We ran HSE06 on an O vacancy with 2 N in place of 2 O beside it near the interface of amorphous Al2O3 on β-Ga2O3(-201) (1.1 Å into the β-Ga2O3 from interface 1) (remark: one site in one model; a metastable level; involves a charge at which two N have bonded as N2 or its anion; the defect moves or rebonds away from this site; includes a wider rearrangement of the stack; this method missed its lab check) and found that its ε(+6/+5) above the β-Ga2O3 valence band maximum is 2.00 eV, its ε(+5/+4) above the β-Ga2O3 valence band maximum is 1.61 eV and its ε(+4/+3) above the β-Ga2O3 valence band maximum is 1.94 eV.
We ran HSE06 on an O vacancy near the amorphous SiO2/β-Ga2O3(010) interface (5.3 Å into the β-Ga2O3 from interface 1, at a site bonded to 3 Ga) (remark: one site in one model; a metastable level; this method missed its lab check) and found that its ε(+2/+1) above the β-Ga2O3 valence band maximum is 3.23 eV, its transition level below conduction band of β-Ga2O3 (+2/+1) is 0.96 eV, its +2/+1 trap level above the valence band edge of amorphous SiO2 is 3.67 eV, its separation between the amorphous SiO2 conduction-band edge and the +2/+1 trap level, E_C − E_t is 3.80 eV, its ε(+1/0) above the β-Ga2O3 valence band maximum is 2.55 eV and its transition level below conduction band of β-Ga2O3 (+1/0) is 1.64 eV.